Computed values

- In1 O4 W1 [Pnma]: TASK calculated difference between the minimum direct gap and the fundamental gap with the TASK functional 0.11 eV
- B1 Li1 Se2 [P-4m2]: TASK calculated difference between the minimum direct gap and the fundamental gap with the TASK functional 0.02 eV
- LaCuOS [P4/nmm]: TASK calculated difference between the minimum direct gap and the fundamental gap with the TASK functional 0.00 eV
- Ge1 Hf1 S4 Sn1 [Pnma]: TASK calculated difference between the minimum direct gap and the fundamental gap with the TASK functional 0.02 eV
- Ba1 Ga1 Mg1 Na1 Se4 [I-4]: TASK calculated difference between the minimum direct gap and the fundamental gap with the TASK functional 0.30 eV
- O3 Sn1 Ti1 [P6322]: TASK calculated difference between the minimum direct gap and the fundamental gap with the TASK functional 0.27 eV
- As1 Ga1 Mg1 Se4 Zn3 [R3m]: TASK calculated difference between the minimum direct gap and the fundamental gap with the TASK functional 0.00 eV
- kyanite-type Al2GeO5 [P-1]: TASK calculated difference between the minimum direct gap and the fundamental gap with the TASK functional 0.10 eV
- CaO2 [Pa-3]: TASK calculated difference between the minimum direct gap and the fundamental gap with the TASK functional 0.00 eV
- GeSiO4 [Cmmm]: TASK calculated difference between the minimum direct gap and the fundamental gap with the TASK functional 0.00 eV
- Al1 C1 O1 Sc1 [P-3m1]: TASK calculated difference between the minimum direct gap and the fundamental gap with the TASK functional 0.78 eV
- Al4 Ge1 S1 Se3 [P1]: TASK calculated difference between the minimum direct gap and the fundamental gap with the TASK functional 0.07 eV
- Ag1 Na1 O6 Ta2 [R3]: TASK calculated difference between the minimum direct gap and the fundamental gap with the TASK functional 0.03 eV
- In1 P1 S1 Si1 [P1]: TASK calculated difference between the minimum direct gap and the fundamental gap with the TASK functional 0.13 eV
- Li2AlNbO4 [P63/mmc]: TASK calculated difference between the minimum direct gap and the fundamental gap with the TASK functional 0.00 eV
- B2 Be2 O5 [Pbcn]: TASK calculated difference between the minimum direct gap and the fundamental gap with the TASK functional 0.28 eV
- Al1 Ga2 N3 [Imm2]: TASK calculated difference between the minimum direct gap and the fundamental gap with the TASK functional 0.00 eV
- As1 In1 Mg3 Se4 Zn1 [R3m]: TASK calculated difference between the minimum direct gap and the fundamental gap with the TASK functional 0.00 eV
- Be2PH [R-3m]: TASK calculated difference between the minimum direct gap and the fundamental gap with the TASK functional 0.85 eV
- ordered Na0.5Li0.5BC [P-6m2]: TASK calculated difference between the minimum direct gap and the fundamental gap with the TASK functional 0.44 eV
- Y2S3 [Fddd]: TASK calculated difference between the minimum direct gap and the fundamental gap with the TASK functional 0.09 eV
- Ca2 Hf1 N4 Sn1 [C2/m]: TASK calculated difference between the minimum direct gap and the fundamental gap with the TASK functional 0.38 eV
- In2 S2 Se1 [P-3m1]: TASK calculated difference between the minimum direct gap and the fundamental gap with the TASK functional 0.49 eV
- As1 In1 S4 [I-4]: TASK calculated difference between the minimum direct gap and the fundamental gap with the TASK functional 0.38 eV
- SnS2 (tin disulfide) [R-3m]: TASK calculated difference between the minimum direct gap and the fundamental gap with the TASK functional 0.32 eV
- GeSiAs2 [P3m1]: TASK calculated difference between the minimum direct gap and the fundamental gap with the TASK functional 0.83 eV
- Au2 Ra1 S4 Sn1 [I222]: TASK calculated difference between the minimum direct gap and the fundamental gap with the TASK functional 0.03 eV
- Hf1 S4 Sn2 [C2/m]: TASK calculated difference between the minimum direct gap and the fundamental gap with the TASK functional 0.02 eV
- Zn4InO5(NO3) [P21]: TASK calculated difference between the minimum direct gap and the fundamental gap with the TASK functional 0.00 eV
- HfOS [I4/m]: TASK calculated difference between the minimum direct gap and the fundamental gap with the TASK functional 0.39 eV
- As1 Ca2 Na1 S4 Y2 [C2/m]: TASK calculated difference between the minimum direct gap and the fundamental gap with the TASK functional 0.47 eV
- cubic germanium telluride: TASK calculated difference between the minimum direct gap and the fundamental gap with the TASK functional 0.00 eV